r2SCAN on HSE06 geometries gives a Ti-for-Mg substitution next to a Na-for-Mg substitution in rock-salt magnesium oxide (charge -1, spin 1, about C2v symmetry, nucleus: O with 6 Mg at 2.08 to 2.13 Å, 4.72 Å from the atom with the most spin, mean of 4 alike) (remark: in a test radical the isotropic part was over 25% off the all-electron value) an isotropic ¹⁷O hyperfine coupling a of -0.39 MHz and an axial ¹⁷O hyperfine coupling b (A∥ = a + 2b) of -0.13 MHz.
PBEsol on HSE06 geometries gives a N-for-O substitution next to a La-for-Zr substitution in ordered Hf0.5Zr0.5O2 (#7) (polar orthorhombic phase, Hf and Zr in alternate (001) planes, charge +1, spin 1/2, on the O site with 2 Hf and 2 Zr at a mean 2.19 Å, about C1 symmetry, nucleus: O with 2 Zr at 2.12 to 2.27 Å and 2 Hf at 2.13 to 2.36 Å, 2.67 Å from the atom with the most spin) an isotropic ¹⁷O hyperfine coupling a of -2.51 MHz, an axial ¹⁷O hyperfine coupling b (A∥ = a + 2b) of -2.79 MHz, a quadrupole coupling eQVzz/h of ¹⁷O of -1.13 MHz and a net spin on the atom (in its Voronoi cell) of 0.017 electrons.
DD-PBE0 on HSE06 geometries gives a Ti-for-Hf substitution next to a Ba-for-Hf substitution in monoclinic hafnium oxide (charge -1, spin 1/2, about C1 symmetry, nucleus: O with 1 O at 2.04 Å and 3 Hf at 2.11 to 2.23 Å, with the most spin) (remark: this charge is never the stable one) an isotropic ¹⁷O hyperfine coupling a of -71.0 MHz, an axial ¹⁷O hyperfine coupling b (A∥ = a + 2b) of -96.2 MHz, a quadrupole coupling eQVzz/h of ¹⁷O of -8.32 MHz and a net spin on the atom (in its Voronoi cell) of 0.585 electrons.
HSE06 gives a Ni-for-La substitution in hexagonal lanthanum oxide (charge -1, spin 1, about C3v symmetry, nucleus: O with 1 Ni at 2.03 Å and 3 La at 2.41 to 2.48 Å, 2.03 Å from the atom with the most spin, mean of 3 alike) an isotropic ¹⁷O hyperfine coupling a of -8.69 MHz, an axial ¹⁷O hyperfine coupling b (A∥ = a + 2b) of -2.27 MHz, a quadrupole coupling eQVzz/h of ¹⁷O of -2.50 MHz, a field-gradient asymmetry η of 0.19, a net spin on the atom (in its Voronoi cell) of 0.041 electrons and a net s spin on the atom (in its PAW sphere) of 0.002 electrons.
HSE06 gives a Cr-for-Sn substitution in cassiterite (tin dioxide) (charge 0, spin 1, about D2h symmetry, nucleus: O with 1 Cr at 1.93 Å and 2 Sn at 2.11 Å, 1.93 Å from the atom with the most spin, mean of 2 alike) an isotropic ¹⁷O hyperfine coupling a of 5.27 MHz, an axial ¹⁷O hyperfine coupling b (A∥ = a + 2b) of 3.05 MHz, a quadrupole coupling eQVzz/h of ¹⁷O of 4.82 MHz, a field-gradient asymmetry η of 0.34, a net spin on the atom (in its Voronoi cell) of -0.045 electrons and a net s spin on the atom (in its PAW sphere) of -0.002 electrons.
PBEsol on HSE06 geometries predicts that an Ir-for-Ti substitution in rutile (titanium dioxide) (charge +1, spin 1, about D2h symmetry, nucleus: O with 3 Ti at 1.94 to 1.98 Å, 3.56 Å from the atom with the most spin, mean of 4 alike) has an isotropic ¹⁷O hyperfine coupling a of -0.98 MHz, an axial ¹⁷O hyperfine coupling b (A∥ = a + 2b) of -0.43 MHz, a quadrupole coupling eQVzz/h of ¹⁷O of 1.10 MHz and a net spin on the atom (in its Voronoi cell) of 0.010 electrons.
HSE06 predicts that a Co-for-Ti substitution in tetragonal strontium titanate (charge 0, spin 1/2, about C1 symmetry, nucleus: O with 1 Co at 1.83 Å, 1 Ti at 2.13 Å and 4 Sr at 2.63 to 2.79 Å, 1.83 Å from the atom with the most spin) (remark: some of the distortion may be the host's own) has an isotropic ¹⁷O hyperfine coupling a of -5.97 MHz, an axial ¹⁷O hyperfine coupling b (A∥ = a + 2b) of -14.9 MHz, a quadrupole coupling eQVzz/h of ¹⁷O of -8.02 MHz, a field-gradient asymmetry η of 0.30, a net spin on the atom (in its Voronoi cell) of 0.027 electrons and a net s spin on the atom (in its PAW sphere) of 0.001 electrons.
HSE06 predicts that a Zr-for-Si substitution next to a Ge-for-Si substitution in low quartz (silica) (charge -1, spin 1/2, about C1 symmetry, nucleus: O with 1 Ge at 1.80 Å and 1 Zr at 1.92 Å, 1.8 Å from the atom with the most spin) (remark: a lower, rearranged state exists) has an isotropic ¹⁷O hyperfine coupling a of -10.9 MHz, an axial ¹⁷O hyperfine coupling b (A∥ = a + 2b) of -4.30 MHz, a quadrupole coupling eQVzz/h of ¹⁷O of -3.61 MHz, a field-gradient asymmetry η of 0.34, a net spin on the atom (in its Voronoi cell) of 0.024 electrons and a net s spin on the atom (in its PAW sphere) of 0.001 electrons.